Calculated properties

ordered Ga₀.₈Al₀.₂As₀.₆Sb₀.₄ [Imm2]
functional: HSE
calculated band gap: 0.97 eV

TiVSn₂S₈ [P2/m], (001) biaxial strain, ε = +2%
functional: r²SCAN+D3(BJ)
calculated band gap: 0.00 eV

Na₂LiCa₆N₃Te₃ [C2/m], in the Na₂LiCa₆N₃Se₃ lattice
functional: r²SCAN
calculated band gap: 0.41 eV

CrN [P6₃/mmc]
functional: TPSS
calculated band gap: 0.00 eV

LaSc₃As₄Se₄ [Pm]
functional: M06
calculated band gap: 1.10 eV

ScNi₂Pt₂Au [Imm2]
functional: PBEsol+DMFT
calculated band gap: 0.00 eV

Cd₃SSe₂ [P3m1]
functional: AM05
calculated band gap: 0.72 eV

Ta4AuC2P [P-6m2]
functional: GGA-PBEsol
calculated band gap: 0.00 eV

Pb₂ZnS₂Se [Cmc2₁], (001) biaxial strain, ε = -1.5%
functional: evGW0@PBEsol
calculated band gap: 1.35 eV

NiGaF₅ [Immm], in the ZnGaF₅ lattice
functional: HSE
calculated band gap: 5.45 eV

Fr3KBr4 [Cmmm], +3% uniaxial strain along [010]
functional: HSE
calculated band gap: 4.85 eV

chalcopyrite ZnGeAs₂ [I4̄2d]
functional: GLLB-SC
calculated band gap: 0.44 eV
experiment: band gap 1.15 eV (chalcopyrite, at Γ)